First-principles data

Y2SeH4 (space group R-3m, #166) / HSEsol / calculated E_gap: 1.74 eV
LuInSe2 (space group R3m, #160), -0.5% isotropic strain within the (0001) plane / HISS / calculated E_gap: 1.18 eV
Ag2Al7 (space group P-31m, #162) / AM05 / calculated E_gap: 0.00 eV
K3HCl2 (space group P-3m1, #164), ε_[11-20] = +0.75%, uniaxial / M05 / calculated E_gap: 5.58 eV
delafossite copper aluminum dioxide (space group R-3m, #166), -2% isotropic strain within the (11-20) plane / mBJ / calculated E_gap: 2.35 eV
nickel digermanide (NiGe2) (space group Pnnm, #58) / HISS / calculated E_gap: 0.00 eV
TaRhGe (space group F-43m, #216) / DFT (PBEsol) / calculated E_gap: 1.10 eV
GeSi2 (space group Imma, #74) / r²SCAN0 / calculated E_gap: 1.77 eV
Rb2PdHg2Cl8 (space group C2/m), +1.5% shear strain between [010] and [001] / HSE12 / calculated E_gap: 3.89 eV
Cs2OsO2Br4 (space group C2/m, #12) / BEEF-vdW / calculated E_gap: 1.62 eV
Sc2TiSnO7 (space group Cm, #8) / RS-DDH / calculated E_gap: 6.74 eV
Ag2CdHfSe2Te2 (space group Fmm2, #42) / DD-PBE0 / calculated E_gap: 1.43 eV